GGA-PBEsol predicts that In₂GaAlS₆ (P6̄m2) (at 4 GPa) has a relative volume change of -4.274 %.